Simulation summary

| Compound | Space group | Method | Lattice parameter a [angstrom] | Length of lattice vector c [angstrom] | Density ρ [g/cm^3] | Average distance from each atom to its closest neighbor [angstrom] | Distance from germanium to the closest atom in its first coordination shell [angstrom] | Maximum first-shell Ge–neighbour separation r_max [angstrom] |
|---|---|---|---|---|---|---|---|---|
| trigonal ordered Ge₀.₆₂₅Si₀.₃₇₅ | P3m1 | PBE | 3.986 | 13.09 | 4.127 | 2.433 | 2.419 | 2.492 |